## Ru₂Ni₃Al₃Si₂ [Amm2], +3% biaxial strain in (001), no Poisson relaxation
HISS results
average DOS within approximately ±0.2 eV of the Fermi level: 0.173 states/eV per atom
strain energy Es: 32.68 meV/atom
mean in-plane normal stress in the tension-positive convention: 13.70 GPa

## Ba2NbIrO6 [Fm-3m]
SevenNet-l3i5 (machine-learned potential) results
E_f: -2.26 eV/atom

## ZrCo₂Al [Pm3̄m]
hybrid DFT (HSE06) results
remark: doubtful: it includes the strain energy of another functional's geometry
E_f: -0.43 eV/atom

## SiTe2 [P21/c]
hybrid DFT (HSE06) results
calculated band gap: 1.60 eV

## Ag₅Si [P6̄2m]
DFT-LDA results
average DOS within approximately ±0.2 eV of the Fermi level: 0.349 states/eV per atom

## Sr2ScTaO6 [P4/mmm]
DFT (r2SCAN) results
remark: doubtful
directionally averaged hole effective mass (harmonic mean): 1.466 mₑ

## ZrNi₅As [P4/mmm]
DFT (r2SCAN) results
D_calc: 8.338 g/cc
mean distance to the closest neighbouring atom: 2.427 Å
lattice constant a: 3.737 Å
lattice parameter c: 6.556 Å
average distance from the Zr site to its 12 nearest neighbors: 2.642 Å

## Mg₃As₂ [C2/m]
hybrid DFT (HSE06) results
calculated Eg^dir: 1.751 eV
directionally averaged hole effective mass (harmonic mean): 0.365 mₑ
measured: Mg3As2 (cubic, Ia-3): band gap 2.6 eV

## GaIn₃AlN₅ [Imm2]
DFT (r2SCAN) results
directionally averaged hole effective mass (harmonic mean): 0.262 mₑ
Voigt–Reuss–Hill shear modulus: 73.43 GPa
VRH Young's modulus: 191.4 GPa
νH: 0.303
HV (empirical estimate): 11.09 GPa

## NaBa2O6Br [Fm-3m]
MACE-MPA-0 (machine-learned potential) results
incompressibility: 71 GPa

## Si₂CSn [Pmm2], at p = 1.5 GPa
DFT (PBEsol) results
average volume per atom: 16.5 Å3/atom

## Ta₃WTi₂C₆ [P3̄m1], uniaxial [112̄0] strain of -0.5%
hybrid DFT (HSE06) results
calculated band gap: 0.00 eV

## Mn3Fe2Co2 [Fmmm]
DFT (r2SCAN) results
first-shell Fe bond distance (max.): 2.982 Å

## Cd₂SeO [P4̄m2]
MACE-MPA-0 (machine-learned potential) results
average volume per atom: 22.2 Å3/atom

## In2Si2O7 [C2/m], at 3 GPa
hybrid DFT (HSE06) results
calculated band gap: 4.87 eV

## V₃Co₄Si [Pmmm]
SOGGA results
net magnetic moment μ: 0.81 Bohr magnetons per atom